Simulation summary

crystal  system  functional  remark  result
an O vacancy near the interface of Al2O3 on As-terminated In0.5Ga0.5As(001)  1.3 Å into the amorphous Al2O3 from interface 2, the lower As-terminated (001) face of In0.5Ga0.5As against Al2O3, at a site bonded to 3 Al  TASK  one site in one model; shallow levels aren't counted; includes a wider rearrangement of the stack; a lower structure may be missing  equilibrium charge state with EF = E_VBM of In0.5Ga0.5As 2 e; most stable defect charge when the Fermi energy is at the bottom of the In0.5Ga0.5As conduction band 0.00 e
α-cristobalite SiO2(101) with 4.9 single silanols per nm²  F atom (bonded to Si of the surface) of reacted PF5 (split into F4HOP (with OH from the slab, with no bond to the surface) and F (on Si)), coverage 0.61 per nm²  r2SCAN ΔSCF on r2SCAN+rVV10 geometries  not checked against measurements; other products may be lower  F 1s CLS relative to gas-phase PF5 (F bonded to P, averaged over 5 atoms) -2.37 eV; ΔBE_i(F 1s) vs. gas-phase PF5 (F bonded to P), mean over 5 such atoms -1.16 eV; final-state component of the F 1s core-level shift (CLS) vs. F bonded to P in gas-phase PF5, mean of 5 such atoms -1.21 eV